DFT results

lithium strontium copper antimonide (LiSr2CuSb2) [P-6m2] by HSE06 hybrid DFT -> calculated smallest direct gap 1.368 eV, hole effective mass (harmonic mean over directions) 0.156 m₀
InAl3P3Bi [P3m1], at 4.5 GPa by HSE06 hybrid DFT (remark: doubtful) -> calculated smallest direct gap 0.385 eV